DFT results

Q: What does r²SCAN give for the (110) surface of WMoSi4 in P4/mmm (9.0 Å film)?
A: The density of states within about 0.2 eV of the Fermi level is 0.411 states/eV per atom.

Q: What does r²SCAN give for a Bi_Sn center (site 1 of 2) in SnGeSiN4 in #6 (site fraction 1/4)?
A: The substitution energy is 3.34 eV.